We ran r2SCAN+rVV10 on orthorhombic NaSi3As3 in Cmc2_1 and found that its density is 3.34 g/cm³ and its cohesive energy is 3.79 eV/atom. Experiment gives Ti2O3 (trigonal, R-3c) a density of 4.6 g/cm³. We ran r2SCAN+U on orthorhombic Ti2O3 in Pca2_1 and found that its density is 4.49 g/cm³.